We ran transition-state theory on RPBE//r2SCAN+rVV10 on the reaction Sb(CH3)3(g) → Sb(CH3)2* + CH3* (dissociative adsorption; Sb(CH3)2 goes to the As atom and CH3 to the In atom) at two bonded surface atoms (bare In and bare As) on bare InAs(110) (1.57 nm² supercell) (remark: r2SCAN+rVV10 missed its lab check on barriers; a higher saddle may lie on the way) and found that its log10 of the reaction rate per free site in s⁻¹ from the gas at 1 Torr and 400 °C is -12.9, its log10 of the reaction rate per free site in s⁻¹ from the gas at 1 Torr and 550 °C is -10.3 and its log10 of the reaction rate per free site in s⁻¹ from the gas at 1 Torr and 700 °C is -8.6.